Calculations on the recoil ejection of SiHCl2 from the surface of Si(110), with one H on each top Si atom, then modified (added HCl: 2.4 per nm²) (kick along the outward normal to the group SiHCl2 as a whole, which has 1 Si-Si bond to the surface and whose Si lies 1.19 Å below the highest atom, 1.25 nm² cell at 0 K, one trajectory after a recoil of 6.352 eV, the departing fragment being the kicked atoms with any ligands that hung on them, less any that have broken away) with r²SCAN molecular dynamics yield a maximum backward pull on the departing fragment of 2.16 eV/Å and a rise of the departing fragment at the greatest force of 0.97 Å. Calculations on diffusion of the pair of substitutional Sb and a vacancy on Si sites along the (103)[010] symmetric tilt grain boundary in C11b WSi2 with DFT (r2SCAN) (remark: not checked against measurements) yield an E_segr vs the same defect in bulk WSi2 (<0 = bound) of -1.20 eV. Calculations on antipolar o-ZrO2 (Pbca) with 6.25% of cation sites occupied by La and 6.25% by V (fully relaxed, single Zr28La2V2O64 SQS) with r²SCAN+rVV10 yield an effective coordination number around La of 6.9, an average bond length lav of La of 2.386 Å, an effective coordination number around Zr of 6.7, an average bond length lav of Zr of 2.148 Å, an effective coordination number around V of 4.5 and an average bond length lav of V of 1.853 Å. With transition-state theory on r²SCAN+rVV10, we obtain for an Au adatom on Al(100) (remark: this method missed its lab check on barriers; the prefactor is assumed, and may be tenfold off) an exchange frequency per pathway with a surface atom at 25 °C of 1.3e+06 s⁻¹, an exchange frequency per pathway with a surface atom at 100 °C of 2.5e+07 s⁻¹, an exchange frequency per pathway with a surface atom at 250 °C of 7.2e+08 s⁻¹ and an exchange frequency per pathway with a surface atom at 400 °C of 4.6e+09 s⁻¹. Calculations on the gas-phase OA reaction Ir(hfac)(CO)2 + SiH2Cl2 ⟶ IrH(SiHCl2)(hfac)(CO)2 (hfac: hexafluoroacetylacetonate) with PW6B95-D3(BJ)//ωB97X-D3(BJ) (remark: the same calculation in ωB97M-V missed its lab check on activation energies) yield an enthalpy barrier at 298 K with respect to the free reactants on the singlet potential energy surface of 51.9 kJ mol⁻¹. With r²SCAN on r²SCAN+rVV10 geometries, we obtain for a C atom (bonded to 3 H and In; C-In 2.11 Å) of intact adsorbed InMe3 on AlN(0001), with three F for every four top Al atoms (coverage 1.00 per nm²) (remark: the slab has an unscreened polarization field; partly dissociated, with a bond stretched by over 18%; at best metastable, as a reacted form is lower; a bond of the surface opens) a Bader charge on C in the ground state of -0.38 e, a Bader charge on C in the core-hole state, including the charge of the hole of -1.21 e and an increase in the adsorbate's Bader electron population with the core hole (an overestimate of the charge transfer) of 0.13. Calculations on a surface O atom (bonded to H and Si, and to Hf of the adsorbate; donating an H bond to O; 1.3 Å below the adsorbate-free surface's top heavy atom) beside intact adsorbed Hf(OMe)4 on a-Si2N2O carrying 1.7 NH2, 3.4 OH and 3.4 NH groups per square nanometre (coverage 0.85 × 10¹⁴ cm⁻²) with r²SCAN ΔSCF on r²SCAN+rVV10 geometries (remark: its lab check passed, but had no case like this; one small patch, and a learned potential made the glass; the surface is metastable, as it has a lower form) yield an O 1s binding energy (referenced to the vacuum level of the adsorbate-free surface, calibrated to one measured line) of 537.31 eV, an O 1s CLS relative to the substrate component of 0.96 eV, an O 1s BE shift from the substrate line (initial-state part only) of 0.71 eV and an O 1s core-level shift from the substrate line (final-state part only) of 0.25 eV. Calculations on the reaction Si(CH3)(N(C(CH3)(NCH3))(CH3))* → Me-amd* + SiCH3* on Co(0001) (Me-amd: N,N'-dimethylacetamidinate) with harmonic transition-state theory on optB88-vdW//rev-vdW-DF2 (remark: the same calculation in rev-vdW-DF2 missed its lab check on barriers) yield a log₁₀ of the forward rate constant kf (s⁻¹) at 200 °C of 11.0, a log₁₀ of the forward rate constant kf (s⁻¹) at 300 °C of 11.4, a log₁₀ of the forward rate constant kf (s⁻¹) at 400 °C of 11.6 and a base-10 logarithm of the per-site reverse rate constant in s⁻¹ at 300 °C and unit coverages of 9.3. Calculations on dissolved Ir in HfN in Fm-3m (rich limits set by the pure elements or spontaneous vacancies, ignoring other compounds) with DFT (r2SCAN) (remark: this method missed its lab check) yield a Q (V_Hf mechanism, equilibrium, Hf-rich, from the most stable site) of 4.66 eV, a Q (V_N mechanism, equilibrium, Hf-rich, from the most stable site) of 3.21 eV, a Q (V_Hf mechanism, equilibrium, N-rich, from the most stable site) of 2.76 eV and a Q (V_N mechanism, equilibrium, N-rich, from the most stable site) of 4.84 eV. With transition-state theory on RPBE//r²SCAN+rVV10, we obtain for the etch step (*O)SiF(CH3)2 + HF(g) + NH3(g) → *OH + NH3(g) + SiF2(CH3)2(g) (HF breaking the last Si-O back bond, with NH3 as the proton's relay) on hydroxylated (101) face of α-cristobalite (SiO2) bearing 4.9 Q³ silanols per nm² (simulation cell of 1.63 nm²) (remark: r2SCAN+rVV10 missed its lab check on barriers; a barrierless path may exist; a higher saddle may lie on the way; a proton is already shared or passed in the adsorbed state) a base-10 logarithm of the first-order rate constant in s⁻¹ for reaction of the adsorbed reactant at 25 °C of -2.9, a base-10 logarithm of the first-order rate constant in s⁻¹ for reaction of the adsorbed reactant at 250 °C of 3.9 and a base-10 logarithm of the first-order rate constant in s⁻¹ for reaction of the adsorbed reactant at 600 °C of 7.6. Calculations on Hf at the Ru(0001)/TiN(111) coincidence interface with Ti-terminated TiN (one solute atom per 1.01 nm², with TiN strained 0.3% and 0.3% to fit a 16:13 surface-cell match at 13.9° rotation) with DFT (PBEsol) (remark: the same calculation in r2SCAN missed its lab check; an idealized interface, with no sites tried inside the TiN; the conductor would break within itself first) yield a Rice-Wang strengthening energy per solute atom (positive = strengthening, negative = embrittling), solute remaining on the Ru surface of -1.09 eV. With PBEsol + Landauer transport, we obtain for the fcc Rh Σ7(321)[-111] symmetric tilt GB with Ni solute (on Rh sites, solute coverage 3.7 atoms/nm²) (remark: the same calculation in r2SCAN missed its lab check on pure metals' clean boundaries; what a magnetic solute adds depends strongly on the functional; the functionals differ on the solute's moment; may not be converged; its magnetic state is unsure) an impurity-induced excess boundary resistance (resistance × area) of -0.048 fΩ m², a specific resistance of 0.458 fΩ m², a ⟨R⟩, average electron reflection probability of 51.3 % and a conductance per area from the Landauer formula of 1.118 ×10¹⁵ S/m². Calculations on the gas-phase dissociative ionization e⁻ + WCl5(NEt2) → WCl4(NEt2) + Cl⁺ + 2 e⁻ with B2GP-PLYP-D3(BJ)//ωB97X-D3(BJ) (remark: not checked against measurements) yield a reaction threshold energy from thermochemistry at 0 K of 15.31 eV. Calculations on the recoil ejection of N from the surface of TiN(111), with a full layer of F in the places of the next N (N bonded to 6 Ti atoms of the slab and 2.45 Å lower than the highest atom, initial velocity along the outward normal, 0.93 nm² supercell, T = 0 K) with r²SCAN molecular dynamics (remark: not checked against measurements) yield an estimated outward kinetic energy of the ejected N atom after a recoil of 17.59 eV of 0.56 eV and an estimated outward kinetic energy of the ejected N atom after a recoil of 18.81 eV of 2.71 eV. With HSE06 on r²SCAN+rVV10 geometries, we obtain for Al0.75Sc0.25N:Zn,Zr (8.33 and 8.33 cat%, respectively), layered hexagonal structure with the layers fixed flat (fully relaxed, single Al28Sc12Zr4Zn4N48 SQS) (remark: this method missed its lab check) a computed energy gap (counting any defect levels) of 2.41 eV. Calculations on the point defect Sb_Pb in galena (PbS) in Fm-3m with DD-RSH-CAM yield a shortest Sb–S separation, defect charge +1 of 2.52 Å and a displacement of Sb from the lattice site in charge state +1 of 0.28 Å.